Simulation summary

At the r2SCAN+rVV10 level, Ga4SSe3 [R3m] shows a mean electron mass of 0.19 m_e. According to r2SCAN+rVV10, CSc2Sn MAX phase has a net moment of 0.00 μB/atom.